HSE06 on r2SCAN geometries predicts that 3C-SiC (F-43m) at a substitutional Mg doping level of 7.6×10²⁰/cm³ (1.56% of C sites) (periodic doping, neutral charge state, lattice vectors held at pristine r2SCAN values, 3m symmetry at the dopant, SOC off) (remark: not checked against measurements; another form is close in energy, and other methods may prefer it; one dopant per cell can't show mixed charge states) has a number of free carriers per dopant in the host's bands of 0.00.

HSE06 on r2SCAN geometries predicts that InP (F-43m) with B on 3.12% of the In sites (6.1×10²⁰ cm⁻³) (periodic array of neutral dopants, at the undoped r2SCAN+rVV10 lattice, no spin-orbit coupling) (remark: not checked against measurements) has a number of free carriers per dopant in the host's bands of 0.00, a theoretical band gap of the undoped host of 1.393 eV and a theoretical gap between the doped cell's filled and empty bands (at the sampled k-points) of 1.242 eV.

TASK on r2SCAN geometries gives hexagonal AlN (P63mc) with As substituting for 2.78% of the N atoms (1.3×10²¹ cm⁻³) (neutral dopants in a periodic supercell, undoped r2SCAN lattice parameters, without SOC) (remark: not checked against measurements) a number of free carriers per dopant in the host's bands of 0.00.

HSE06 on r2SCAN+rVV10 geometries gives 2H-MoS2 (P63/mmc) with C on 2.08% of the S sites (7.7×10²⁰ cm⁻³) (bulk layered crystal, periodic array of neutral dopants, at the undoped r2SCAN+rVV10 lattice, no spin-orbit coupling) (remark: not checked against measurements; one dopant per cell can't show mixed charge states) a number of free carriers per dopant in the host's bands of 0.00.

HSE06 on r2SCAN+rVV10 geometries gives 2H-MoTe2 (space group P63/mmc) with S replacing 2.08% of the Te atoms (5.4×10²⁰ cm⁻³) (non-SOC calculation, bulk layered phase, ordered array of charge-neutral dopants, undoped lattice constants from r2SCAN+rVV10) (remark: not checked against measurements) a number of free carriers per dopant in the host's bands of 0.00, a theoretical band gap of the undoped host of 1.180 eV and a theoretical gap between the doped cell's filled and empty bands (at the sampled k-points) of 1.176 eV.

TASK on r2SCAN geometries predicts that S-doped SnO2 (P42/mnm, 1.04% of O sites substituted, 5.7×10²⁰ cm⁻³) (q = 0 dopants in a periodic supercell, undoped-host r2SCAN lattice parameters, site symmetry C_s, scalar-relativistic) (remark: not checked against measurements; another form is close in energy, and other methods may prefer it) has a number of free carriers per dopant in the host's bands of 0.00.